DFT results

[r²SCAN+D4+SOC] Te2SbAsI2 in Pm: mixing enthalpy with respect to P21/m TeAsI and P21/m TeSbI = 6.206 meV per atom